* Ga2O3 (amorphous), Ga atom (neighbours O at 1.84, 1.85, 1.86 and 1.87 Å; nearest metal Ga at 2.93 Å; 2.75 Å from the defect) at interstitial H (charge 0; as H on metal; nearest metals Ga at 1.8 Å, Ga at 2.3 Å, Ga at 2.7 Å, Ga at 3.0 Å and Ga at 3.0 Å): HSE06 on r2SCAN geometries (remark: a learned potential made the glass; this method's Ga and In couplings were 30 to 70% too small in two measured radicals; the isotropic part lacks core polarization; this form is never the stable one in HSE06) isotropic component of the ⁶⁹Ga hyperfine coupling tensor -46.8 MHz, smallest-magnitude principal value of the ⁶⁹Ga hyperfine tensor -43.2 MHz, principal ⁶⁹Ga hyperfine coupling constant of intermediate magnitude -47.4 MHz, ⁶⁹Ga hyperfine tensor eigenvalue of greatest magnitude -50.0 MHz
* amorphous In-Ga-Zn oxide (In:Ga:Zn = 1:2:1), Ga atom (neighbours O at 1.81, 1.84, 1.86 and 1.89 Å; nearest metal Ga at 3.01 Å; 3.99 Å from the defect) at an O vacancy (charge +1; the missing O was bonded to 3 Ga; nearest metals Ga at 1.7 Å, Ga at 1.9 Å, Ga at 2.6 Å, Ga at 3.4 Å and Zn at 3.4 Å): HSE06 on r2SCAN geometries (remark: not checked against measurements; a learned potential made the glass; this method's Ga and In couplings were 30 to 70% too small in two measured radicals; the isotropic part lacks core polarization; this form is never the stable one in HSE06) isotropic component of the ⁶⁹Ga hyperfine coupling tensor -14.5 MHz, smallest-magnitude principal value of the ⁶⁹Ga hyperfine tensor -13.8 MHz, principal ⁶⁹Ga hyperfine coupling constant of intermediate magnitude -14.5 MHz, ⁶⁹Ga hyperfine tensor eigenvalue of greatest magnitude -15.0 MHz
* amorphous gallium zinc oxide with an atomic Ga:Zn ratio of 5:1, Ga atom (neighbours O at 1.82, 1.86, 1.90 and 1.99 Å; nearest metal Ga at 2.93 Å; 1.94 Å from the defect) at an O vacancy (charge +1; the missing O was bonded to 3 Ga; nearest metals Ga at 1.8 Å, Ga at 1.9 Å, Ga at 2.9 Å, Zn at 3.7 Å and Ga at 3.7 Å): HSE06 on r2SCAN geometries (remark: not checked against measurements; a learned potential made the glass; this method's Ga and In couplings were 30 to 70% too small in two measured radicals; the isotropic part lacks core polarization; this form is never the stable one in HSE06) isotropic component of the ⁶⁹Ga hyperfine coupling tensor 195 MHz, smallest-magnitude principal value of the ⁶⁹Ga hyperfine tensor 182 MHz, principal ⁶⁹Ga hyperfine coupling constant of intermediate magnitude 185 MHz, ⁶⁹Ga hyperfine tensor eigenvalue of greatest magnitude 219 MHz
* low-density a-InGaZnO4 model with ρ = 5.24 g·cm⁻³, Ga atom (neighbours O at 1.82, 1.83 and 1.83 Å; nearest metal Zn at 2.77 Å; 1.51 Å from the defect) with the most spin in its sphere at an O vacancy (charge +1; the missing O was bonded to 1 Ga and 2 Zn; nearest metals Ga at 1.5 Å, Zn at 1.8 Å, Zn at 2.1 Å, Zn at 3.4 Å and Ga at 3.6 Å): HSE06 on r2SCAN geometries (remark: not checked against measurements; a learned potential made the glass; this method's Ga and In couplings were 30 to 70% too small in two measured radicals; the isotropic part lacks core polarization; this form is never the stable one in HSE06) isotropic component of the ⁶⁹Ga hyperfine coupling tensor 1007 MHz, smallest-magnitude principal value of the ⁶⁹Ga hyperfine tensor 949 MHz, principal ⁶⁹Ga hyperfine coupling constant of intermediate magnitude 951 MHz, ⁶⁹Ga hyperfine tensor eigenvalue of greatest magnitude 1121 MHz
* amorphous gallium zinc oxide with an atomic Ga:Zn ratio of 1:1, Ga atom (neighbours O at 1.75, 1.83 and 1.83 Å; nearest metal Zn at 2.66 Å; 2.08 Å from the defect) at an O vacancy holding one H (charge 0; as H on metal; the missing O was bonded to 2 Ga and 2 Zn; nearest metals Zn at 1.9 Å, Ga at 2.1 Å, Ga at 2.1 Å, Zn at 2.3 Å and Zn at 3.2 Å): LAK on r2SCAN geometries (remark: not checked against measurements; a learned potential made the glass; the isotropic part lacks core polarization; this form is never the stable one in HSE06) isotropic component of the ⁶⁹Ga hyperfine coupling tensor 377 MHz, smallest-magnitude principal value of the ⁶⁹Ga hyperfine tensor 321 MHz, principal ⁶⁹Ga hyperfine coupling constant of intermediate magnitude 322 MHz, ⁶⁹Ga hyperfine tensor eigenvalue of greatest magnitude 489 MHz
* a-In–Ga–Zn–O with cation ratio In:Ga:Zn = 2:1:1, Ga atom (neighbours O at 1.84, 1.86, 1.87 and 1.89 Å; nearest metal In at 3.06 Å; 2.47 Å from the defect) at interstitial H (charge 0; as H on metal; nearest metals In at 1.9 Å, Ga at 2.5 Å, In at 3.0 Å, Zn at 3.2 Å and In at 3.3 Å): HSE06 on r2SCAN geometries (remark: a learned potential made the glass; the structure isn't a minimum in HSE06; this method's Ga and In couplings were 30 to 70% too small in two measured radicals; the isotropic part lacks core polarization; this form is never the stable one in HSE06) isotropic component of the ⁶⁹Ga hyperfine coupling tensor -35.3 MHz, smallest-magnitude principal value of the ⁶⁹Ga hyperfine tensor -34.3 MHz, principal ⁶⁹Ga hyperfine coupling constant of intermediate magnitude -35.0 MHz, ⁶⁹Ga hyperfine tensor eigenvalue of greatest magnitude -36.5 MHz
* a-In–Ga–Zn–O with cation ratio In:Ga:Zn = 1:3:2, Ga atom (neighbours O at 1.79, 1.79 and 1.83 Å; nearest metal In at 2.90 Å; 2.42 Å from the defect) at an O vacancy (charge +1; the missing O was bonded to 2 Ga and 1 Zn; nearest metals Zn at 2.0 Å, Ga at 2.3 Å, Ga at 2.4 Å, Ga at 3.0 Å and In at 3.4 Å): LAK on r2SCAN geometries (remark: not checked against measurements; a learned potential made the glass; the isotropic part lacks core polarization; this form is never the stable one in HSE06) isotropic component of the ⁶⁹Ga hyperfine coupling tensor 792 MHz, smallest-magnitude principal value of the ⁶⁹Ga hyperfine tensor 738 MHz, principal ⁶⁹Ga hyperfine coupling constant of intermediate magnitude 743 MHz, ⁶⁹Ga hyperfine tensor eigenvalue of greatest magnitude 895 MHz
* a-In–Ga–Zn–O with cation ratio In:Ga:Zn = 1:4:1, Ga atom (neighbours O at 1.83, 1.86, 1.88 and 1.90 Å; nearest metal Zn at 2.84 Å; 4.01 Å from the defect) at an O vacancy (charge +1; the missing O was bonded to 3 Ga; nearest metals Ga at 1.6 Å, Ga at 1.8 Å, Ga at 2.4 Å, Ga at 3.6 Å and Ga at 3.7 Å): LAK on r2SCAN geometries (remark: not checked against measurements; a learned potential made the glass; the isotropic part lacks core polarization; this form is never the stable one in HSE06) isotropic component of the ⁶⁹Ga hyperfine coupling tensor 59.9 MHz, smallest-magnitude principal value of the ⁶⁹Ga hyperfine tensor 55.1 MHz, principal ⁶⁹Ga hyperfine coupling constant of intermediate magnitude 55.6 MHz, ⁶⁹Ga hyperfine tensor eigenvalue of greatest magnitude 68.9 MHz
* amorphous gallium zinc oxide with an atomic Ga:Zn ratio of 2:1, Ga atom (neighbours O at 1.82, 1.83, 1.90 and 1.93 Å; nearest metal Ga at 3.01 Å; 3.19 Å from the defect) at interstitial H (charge 0; as H on metal; nearest metals Zn at 1.7 Å, Zn at 2.8 Å, Ga at 3.2 Å, Ga at 3.3 Å and Ga at 3.4 Å): HSE06 on r2SCAN geometries (remark: a learned potential made the glass; this method's Ga and In couplings were 30 to 70% too small in two measured radicals; the isotropic part lacks core polarization; this form is never the stable one in HSE06) isotropic component of the ⁶⁹Ga hyperfine coupling tensor -5.6 MHz, smallest-magnitude principal value of the ⁶⁹Ga hyperfine tensor -5.2 MHz, principal ⁶⁹Ga hyperfine coupling constant of intermediate magnitude -5.8 MHz, ⁶⁹Ga hyperfine tensor eigenvalue of greatest magnitude -5.9 MHz
* a-In–Ga–Zn–O with cation ratio In:Ga:Zn = 3:2:1, Ga atom (neighbours O at 1.85, 1.86 and 1.90 Å; nearest metal Ga at 3.03 Å; 2.02 Å from the defect) with the most spin in its sphere at an O vacancy holding two H (charge +1; as H2; the missing O was bonded to 2 In, 1 Ga and 1 Zn; nearest metals Ga at 2.0 Å, Zn at 2.6 Å, In at 2.8 Å, In at 3.1 Å and In at 3.6 Å): LAK on r2SCAN geometries (remark: not checked against measurements; a learned potential made the glass; it may ionize in a larger cell; the isotropic part lacks core polarization; this form is never the stable one in HSE06) isotropic component of the ⁶⁹Ga hyperfine coupling tensor 2805 MHz, smallest-magnitude principal value of the ⁶⁹Ga hyperfine tensor 2727 MHz, principal ⁶⁹Ga hyperfine coupling constant of intermediate magnitude 2728 MHz, ⁶⁹Ga hyperfine tensor eigenvalue of greatest magnitude 2960 MHz
* amorphous gallium zinc oxide with an atomic Ga:Zn ratio of 1:5, Ga atom (neighbours O at 1.80, 1.83 and 1.89 Å; nearest metal Ga at 2.67 Å; 1.67 Å from the defect) with the most spin in its sphere at an O vacancy (charge +1; the missing O was bonded to 2 Ga and 1 Zn; nearest metals Ga at 1.4 Å, Ga at 1.7 Å, Zn at 2.6 Å, Zn at 3.1 Å and Zn at 3.2 Å): LAK on r2SCAN geometries (remark: not checked against measurements; a learned potential made the glass; the structure isn't a minimum in HSE06; the isotropic part lacks core polarization; this form is never the stable one in HSE06) isotropic component of the ⁶⁹Ga hyperfine coupling tensor 787 MHz, smallest-magnitude principal value of the ⁶⁹Ga hyperfine tensor 719 MHz, principal ⁶⁹Ga hyperfine coupling constant of intermediate magnitude 720 MHz, ⁶⁹Ga hyperfine tensor eigenvalue of greatest magnitude 922 MHz
* amorphous In-Ga-Zn oxide (In:Ga:Zn = 5:1:6), Ga atom (neighbours O at 1.81, 1.84 and 1.85 Å; nearest metal In at 2.83 Å; 1.6 Å from the defect) at an O vacancy (charge +1; the missing O was bonded to 2 In and 1 Ga; nearest metals Ga at 1.6 Å, In at 2.0 Å, Zn at 3.2 Å, Zn at 3.3 Å and In at 3.3 Å): HSE06 on r2SCAN geometries (remark: not checked against measurements; a learned potential made the glass; this method's Ga and In couplings were 30 to 70% too small in two measured radicals; the isotropic part lacks core polarization; this form is never the stable one in HSE06) isotropic component of the ⁶⁹Ga hyperfine coupling tensor 678 MHz, smallest-magnitude principal value of the ⁶⁹Ga hyperfine tensor 616 MHz, principal ⁶⁹Ga hyperfine coupling constant of intermediate magnitude 620 MHz, ⁶⁹Ga hyperfine tensor eigenvalue of greatest magnitude 797 MHz
* amorphous gallium zinc oxide with an atomic Ga:Zn ratio of 1:2, Ga atom (neighbours O at 1.83, 1.83, 1.85 and 1.89 Å; nearest metal Zn at 2.84 Å; 3.99 Å from the defect) at an O vacancy (charge +1; the missing O was bonded to 4 Zn; nearest metals Zn at 1.8 Å, Zn at 2.4 Å, Zn at 2.5 Å, Zn at 2.5 Å and Ga at 3.2 Å): r2SCAN (remark: not checked against measurements; a learned potential made the glass; this method's Ga and In couplings were 30 to 70% too small in two measured radicals; the isotropic part lacks core polarization; this form is never the stable one in HSE06) isotropic component of the ⁶⁹Ga hyperfine coupling tensor 39.0 MHz, smallest-magnitude principal value of the ⁶⁹Ga hyperfine tensor 37.7 MHz, principal ⁶⁹Ga hyperfine coupling constant of intermediate magnitude 37.8 MHz, ⁶⁹Ga hyperfine tensor eigenvalue of greatest magnitude 41.4 MHz
* amorphous indium gallium oxide with an atomic In:Ga ratio of 1:1, Ga atom (neighbours O at 1.83, 1.85, 1.85 and 1.88 Å; nearest metal Ga at 3.08 Å; 5.22 Å from the defect) at an O vacancy (charge +1; the missing O was bonded to 3 In; nearest metals In at 2.0 Å, In at 2.1 Å, In at 2.5 Å, Ga at 3.4 Å and In at 3.4 Å): HSE06 on r2SCAN geometries (remark: not checked against measurements; a learned potential made the glass; this method's Ga and In couplings were 30 to 70% too small in two measured radicals; the isotropic part lacks core polarization; this form is never the stable one in HSE06) isotropic component of the ⁶⁹Ga hyperfine coupling tensor 27.2 MHz, smallest-magnitude principal value of the ⁶⁹Ga hyperfine tensor 25.7 MHz, principal ⁶⁹Ga hyperfine coupling constant of intermediate magnitude 25.9 MHz, ⁶⁹Ga hyperfine tensor eigenvalue of greatest magnitude 30.0 MHz
* amorphous In-Ga oxide (In:Ga = 1:5), Ga atom (neighbours O at 1.83 and 1.85 Å; H at 1.58 Å; nearest metal In at 3.11 Å; 1.58 Å from the defect) at an O vacancy holding one H (charge 0; as H on metal; the missing O was bonded to 3 Ga; nearest metals Ga at 1.8 Å, Ga at 2.1 Å, Ga at 2.3 Å, Ga at 3.2 Å and Ga at 3.3 Å): r2SCAN (remark: not checked against measurements; a learned potential made the glass; it may ionize in a larger cell; this method's Ga and In couplings were 30 to 70% too small in two measured radicals; the isotropic part lacks core polarization; this form is never the stable one in HSE06) isotropic component of the ⁶⁹Ga hyperfine coupling tensor 721 MHz, smallest-magnitude principal value of the ⁶⁹Ga hyperfine tensor 671 MHz, principal ⁶⁹Ga hyperfine coupling constant of intermediate magnitude 672 MHz, ⁶⁹Ga hyperfine tensor eigenvalue of greatest magnitude 819 MHz
* a-In–Ga–Zn–O with cation ratio In:Ga:Zn = 1:1:2, Ga atom (neighbours O at 1.83, 1.84 and 1.97 Å; H at 1.61 Å; nearest metal Zn at 2.93 Å; 1.61 Å from the defect) at an O vacancy holding one H (charge 0; as H on metal; the missing O was bonded to 1 In, 1 Ga and 2 Zn; nearest metals Ga at 1.8 Å, Zn at 2.3 Å, In at 2.5 Å, Zn at 2.5 Å and Ga at 3.4 Å): HSE06 on r2SCAN geometries (remark: not checked against measurements; a learned potential made the glass; this method's Ga and In couplings were 30 to 70% too small in two measured radicals; the isotropic part lacks core polarization; this form is never the stable one in HSE06) isotropic component of the ⁶⁹Ga hyperfine coupling tensor 352 MHz, smallest-magnitude principal value of the ⁶⁹Ga hyperfine tensor 335 MHz, principal ⁶⁹Ga hyperfine coupling constant of intermediate magnitude 336 MHz, ⁶⁹Ga hyperfine tensor eigenvalue of greatest magnitude 385 MHz